Mn at the Σ5 (310)[001] symmetric tilt grain boundary in fcc Rh, substituting for Rh 0.6 Å from the boundary plane, one solute atom per 0.91 nm²
functional: DFT (r2SCAN)
remark: this method missed its lab check
segregation energy from a substitutional site in bulk Rh (negative if bound): 0.10 eV